{"compound": "HfO2(-111) (monoclinic, hydroxylated, 2.3 terminal OH nm⁻² + 2.3 bridging OH nm⁻²)", "system": "surface O atom (bonded to Hf, and to Hf of the adsorbate; level with the adsorbate-free surface's top heavy atom) beside the adsorbed product of the step O-H* + O-Hf(OtBu)3* → (O)2Hf(OtBu)2* + tBuOH (earlier: Hf(OtBu)4 binds at O-H and loses OtBu as tBuOH), θ = 0.76 nm⁻²", "method": "r2SCAN ΔSCF on r2SCAN+rVV10 geometries", "remark": "its lab check passed, but had no case like this; the product may have lower forms", "O 1s BE (vs. E_vac of the adsorbate-free surface, one-point calibration to experiment) [eV]": 534.49, "ΔBE(O 1s) vs. the substrate peak [eV]": -0.72, "initial-state component of the O 1s binding energy shift with respect to the substrate line [eV]": -0.78, "ΔBE_final(O 1s) vs. substrate peak [eV]": 0.06}
{"compound": "OH-terminated m-ZrO2(001) (7.5 bridging OH nm⁻²)", "system": "O atom (in C7H12HfNO; bonded to H and Hf, and to Zr of the surface) of the adsorbed product of the step O-Hf(C5H5)(NMe2)2* + H2O → O-Hf(C5H5)(NMe2)(OH)* + HNMe2 (earlier: HfCp(NMe2)3 binds at O-H and loses NMe2 as HNMe2), θ = 0.93 nm⁻²", "method": "HSE06 ΔSCF on r2SCAN+rVV10 geometries", "remark": "its lab check passed, but had no case like this; the product may have lower forms", "O 1s BE (vs. E_vac of the adsorbate-free surface, one-point calibration to experiment) [eV]": 536.81, "ΔBE(O 1s) vs. the substrate peak [eV]": 1.76}
{"compound": "Si(100)-(2×1), with one F on each dimer atom", "system": "O atom (bonded to C and Al, and to Si of the surface) of intact adsorbed AlMe2(OiPr), coverage 0.85 per nm²", "method": "HSE06 ΔSCF on r2SCAN+rVV10 geometries", "remark": "its lab check passed, but had no case like this; at best metastable, as a reacted form is lower", "O 1s BE (vs. E_vac of the adsorbate-free surface, one-point calibration to experiment) [eV]": 538.93}
{"compound": "(101) face of alpha-cristobalite SiO2 with 2.4 O-bound trimethylsilyl groups and 2.4 OH groups per square nanometre", "system": "O atom (in a molecule with no bond to the surface; bonded to C and Hf; one of 4 alike) of intact adsorbed Hf(OMe)4, θ = 0.61 nm⁻²", "method": "r2SCAN ΔSCF on r2SCAN+rVV10 geometries", "remark": "its lab check passed, but had no case like this; one of several forms of this termination", "O 1s BE (vs. E_vac of the adsorbate-free surface, one-point calibration to experiment) [eV]": 536.44, "ΔBE(O 1s) vs. the substrate peak [eV]": -0.83, "initial-state component of the O 1s binding energy shift with respect to the substrate line [eV]": -0.45, "ΔBE_final(O 1s) vs. substrate peak [eV]": -0.38}
{"compound": "AlN(0001), with NH2 on three in four of the top Al atoms and NH3 on the rest", "system": "O atom (in CO2; bonded to C, and to Al of the surface) of reacted CO2 (turned into CH2NO2 (with NH2 from the slab, on Al)), coverage 1.00 per nm²", "method": "r2SCAN ΔSCF on r2SCAN+rVV10 geometries", "remark": "its lab check passed, but had no case like this; the slab has an unscreened polarization field; the slab's own field lowers the top's lines by roughly 0.55 eV against the substrate's; other products may be lower", "O 1s BE (vs. E_vac of the adsorbate-free surface, one-point calibration to experiment) [eV]": 536.14}
{"compound": "fluorinated wurtzite ZnO(10-10), with 11.9 F per nm²", "system": "O atom (in C5HF6O2; bonded to C, and to Zn of the surface) of reacted hexafluoroacetylacetone (enol) (split into C5HF6O2 (on Zn) and H (on O)), coverage 0.75 per nm²", "method": "HSE06 ΔSCF on r2SCAN+rVV10 geometries", "remark": "its lab check passed, but had no case like this; the surface is metastable, as it has a lower form; other products may be lower", "O 1s BE (vs. E_vac of the adsorbate-free surface, one-point calibration to experiment) [eV]": 538.35, "ΔBE(O 1s) vs. the substrate peak [eV]": 1.10}
{"compound": "bare Cu(111)", "system": "O atom (in C6H5CoO; bonded to C) of the adsorbed product of the step CoCp(CO)2 → Co(C5H5)(CO)* + CO*, coverage 1.14 per nm²", "method": "RPBE ΔSCF on r2SCAN+rVV10 geometries", "remark": "its lab check passed, but had no case like this; not fully relaxed in its magnetic state; the product may have lower forms", "binding energy of the O 1s photoemission line (zero at the Fermi level, calibrated using one measured line) [eV]": 531.53}
{"compound": "hydroxylated α-Al2O3(0001), with 15.3 bridging OH per nm²", "system": "surface O atom (bonded to H and 2 Al, and to Ni of the adsorbate; donating 2 H bonds to O; level with the adsorbate-free surface's top heavy atom; one of 2 alike) beside the adsorbed product of the step O-H* + NiCp2 → O-Ni(C5H5)* + CpH, coverage 0.73 per nm²", "method": "PBEsol ΔSCF on r2SCAN+rVV10 geometries", "remark": "its lab check passed, but had no case like this; the product may have lower forms", "O 1s BE (vs. E_vac of the adsorbate-free surface, one-point calibration to experiment) [eV]": 535.47, "ΔBE(O 1s) vs. the substrate peak [eV]": 1.13}
{"compound": "clean Mo(110)", "system": "O atom (bonded to C and Si, and to Mo of the surface; one of 2 alike) of intact adsorbed (3-aminopropyl)triethoxysilane, θ = 0.65 nm⁻²", "method": "PBEsol ΔSCF on r2SCAN+rVV10 geometries", "remark": "its lab check passed, but had no case like this", "binding energy of the O 1s photoemission line (zero at the Fermi level, calibrated using one measured line) [eV]": 533.11}
{"compound": "bare MgO(100)", "system": "surface O atom (bonded to 5 Mg, and to Si of the adsorbate; 0.1 Å above the adsorbate-free surface's top heavy atom) beside intact adsorbed SiH2(NEt2)2, coverage 0.57 per nm²", "method": "r2SCAN ΔSCF on r2SCAN+rVV10 geometries", "remark": "its lab check passed, but had no case like this", "O 1s BE (vs. E_vac of the adsorbate-free surface, one-point calibration to experiment) [eV]": 535.18, "ΔBE(O 1s) vs. the substrate peak [eV]": 1.31, "initial-state component of the O 1s binding energy shift with respect to the substrate line [eV]": 1.38, "ΔBE_final(O 1s) vs. substrate peak [eV]": -0.07}
{"compound": "clean Ni(111)", "system": "O atom (in CO; bonded to C) of reacted Mo(CO)6 (split into C5MoO5 (on Ni) and CO (on Ni)), θ = 1.20 nm⁻²", "method": "PBEsol ΔSCF on r2SCAN+rVV10 geometries", "remark": "its lab check passed, but had no case like this; other products may be lower", "binding energy of the O 1s photoemission line (zero at the Fermi level, calibrated using one measured line) [eV]": 530.81}
{"compound": "Ru(0001)-(2×2) with 0.25 ML of O in hcp sites", "system": "surface O atom (bonded to Ru, and to C of the adsorbate; 0.8 Å above the adsorbate-free surface's top heavy atom) beside reacted dicobalt hexacarbonyl tert-butylacetylene (split into C12H9Co2O6 (on O and Ru) and H (on Ru)), θ = 0.57 nm⁻²", "method": "PBEsol ΔSCF on r2SCAN+rVV10 geometries", "remark": "its lab check passed, but had no case like this; other products may be lower", "binding energy of the O 1s photoemission line (zero at the Fermi level, calibrated using one measured line) [eV]": 530.80}
{"compound": "β-Si3N4(10-10) slab terminated by 4.5 NH2 and 4.5 NH per square nanometer of surface", "system": "O atom (in CHO2; bonded to C; accepting an H bond from N) of the adsorbed product of the step NH2* + HCOOH → O2CH* + NH3, θ = 0.76 nm⁻²", "method": "PBEsol ΔSCF on r2SCAN+rVV10 geometries", "remark": "its lab check passed, but had no case like this; the product may have lower forms; less sure, as electrons probably drifted into a level that the hole pulls down", "O 1s BE (vs. E_vac of the adsorbate-free surface, one-point calibration to experiment) [eV]": 536.58}
{"compound": "hydroxylated (001) face of anatase-phase TiO2 bearing 4.7 terminal OH groups per square nanometer", "system": "O atom (in C2H4O; bonded to C, and to Ti of the surface) of reacted MeCHO (turned into C2H5O2 (with OH from the slab, on Ti)), θ = 0.78 nm⁻²", "method": "PBEsol ΔSCF on r2SCAN+rVV10 geometries", "remark": "the real surface's full reconstruction is left out; other products may be lower", "O 1s BE (vs. E_vac of the adsorbate-free surface, one-point calibration to experiment) [eV]": 536.58, "ΔBE(O 1s) vs. the substrate peak [eV]": 0.90}
{"compound": "amorphous Al2O3 between Mo(110) electrodes with 6.2 more O per nm²", "system": "O atom (bonded to 2 Al at 1.81 to 1.84 Å and 1 Mo at 2.16 Å; 2.7 Å from the defect's centre; 1.9 Å into the amorphous Al2O3 from the electrode's outer plane) at interstitial O (1.1 Å outside the electrode's outer plane) in a stack", "method": "r2SCAN ΔSCF", "remark": "atoms' shifts narrowly missed their lab check; one small model of the interface; the stack has a lower, rebuilt form; the oxide's binding energies are probably too high", "O 1s CEBE (zero at EF, scale calibrated to one measured line) [eV]": 530.44}
{"compound": "hydroxylated hexagonal La2O3(0001) surface at a coverage of 10.0 OH nm⁻²", "system": "surface O atom (bonded to H and 2 La, and to Ti of the adsorbate; level with the adsorbate-free surface's top heavy atom; one of 2 alike) beside the adsorbed product of the step O-H* + TiCl4 → O-TiCl3* + HCl, θ = 0.83 nm⁻²", "method": "r2SCAN ΔSCF on r2SCAN+rVV10 geometries", "remark": "its lab check passed, but had no case like this; one of several forms of this termination; the surface is metastable, as it has a lower form; the product may have lower forms; a little less sure, as it converged slowly", "O 1s BE (vs. E_vac of the adsorbate-free surface, one-point calibration to experiment) [eV]": 534.75}
{"compound": "Ir(111)-(2×2) with 0.25 ML of O in fcc sites", "system": "surface O atom (bonded to Ir, and to Al of the adsorbate; 0.9 Å above the adsorbate-free surface's top heavy atom) beside reacted AlH3(NMe3) (split into C3H11AlN (on Ir and O) and H (on Ir)), θ = 0.98 nm⁻²", "method": "RPBE ΔSCF on r2SCAN+rVV10 geometries", "remark": "its lab check passed, but had no case like this; other products may be lower", "binding energy of the O 1s photoemission line (zero at the Fermi level, calibrated using one measured line) [eV]": 528.60}
{"compound": "clean Ta(110)", "system": "O atom (in C4O4W; bonded to C) of the adsorbed product of the step W(CO)5* → W(CO)4* + CO* (earlier: W(CO)6 dissociates at its bond to CO), θ = 0.81 nm⁻²", "method": "r2SCAN ΔSCF on r2SCAN+rVV10 geometries", "remark": "its lab check passed, but had no case like this; the product may have lower forms; a charge-transfer final state, so the main line may lie higher", "binding energy of the O 1s photoemission line (zero at the Fermi level, calibrated using one measured line) [eV]": 532.03}
{"compound": "amorphous ZrO2 layer contacted on both sides by Pt(111)", "system": "O atom (bonded to 3 Zr at 2.10 to 2.17 Å; 3.0 Å into the amorphous ZrO2 from the electrode's outer plane) in a stack", "method": "LAK ΔSCF on r2SCAN geometries", "remark": "atoms' shifts narrowly missed their lab check; one small model of the interface; the oxide's binding energies are probably too high", "O 1s CEBE (zero at EF, scale calibrated to one measured line) [eV]": 529.36}
{"compound": "bare Pt(111)", "system": "O atom (bonded to H, and to 2 Pt of the surface) of intact adsorbed OH, coverage 0.94 per nm²", "method": "PBEsol ΔSCF on r2SCAN+rVV10 geometries", "binding energy of the O 1s photoemission line (zero at the Fermi level, calibrated using one measured line) [eV]": 530.59}
{"compound": "fully oxygen-covered TiN(111), with the O adatoms extending the N sublattice and a third of them carrying H", "system": "surface O atom (bonded to 3 Ti, and to Ti of the adsorbate; level with the adsorbate-free surface's top heavy atom; one of 3 alike) beside the adsorbed product of the step O-H* + TiCl4 → O-TiCl3* + HCl, θ = 1.08 nm⁻²", "method": "r2SCAN ΔSCF on r2SCAN+rVV10 geometries", "remark": "its lab check passed, but had no case like this; an idealized termination; the product may have lower forms", "binding energy of the O 1s photoemission line (zero at the Fermi level, calibrated using one measured line) [eV]": 530.58}
{"compound": "amorphous InGaZnO4 with 6.9 OH per nm²", "system": "O atom (in C2H6AlO; bonded to H and Al; accepting an H bond from O) of the adsorbed product of the step O-AlEt2* + H2O → O-AlEt(OH)* + C2H6 (earlier: AlEt3 monomer binds at O-H and loses Et as C2H6), coverage 0.86 per nm²", "method": "PBEsol ΔSCF on r2SCAN+rVV10 geometries", "remark": "its lab check passed, but had no case like this; one small patch, and a learned potential made the glass; the surface is metastable, as it has a lower form; the product may have lower forms", "O 1s BE (vs. E_vac of the adsorbate-free surface, one-point calibration to experiment) [eV]": 535.64, "ΔBE(O 1s) vs. the substrate peak [eV]": 1.00}
{"compound": "TiN(001)/m-HfO2(010)/TiN(001) (+3.7 O/nm²)", "system": "O atom (bonded to 2 Hf at 1.97 to 2.12 Å and 1 La at 2.25 Å; bonded to the added La; 4.4 Å into the monoclinic HfO2(010) from the electrode's outer plane) at La on Hf's site (2.8 Å into the monoclinic HfO2(010) from the electrode's outer plane) in a stack", "method": "r2SCAN ΔSCF", "remark": "atoms' shifts narrowly missed their lab check; one small model of the interface; the oxide's binding energies are probably too high", "O 1s CEBE (zero at EF, scale calibrated to one measured line) [eV]": 530.07}
{"compound": "bare θ-TaN(0001), ending in Ta", "system": "O atom (in C3H7O; bonded to C, and to 3 Ta of the surface) of reacted iPrOH (split into C3H7O (on Ta) and H (on Ta)), θ = 1.12 nm⁻²", "method": "PBEsol ΔSCF on r2SCAN+rVV10 geometries", "remark": "its lab check passed, but had no case like this; the surface is metastable, as it has a lower form; other products may be lower", "binding energy of the O 1s photoemission line (zero at the Fermi level, calibrated using one measured line) [eV]": 532.72}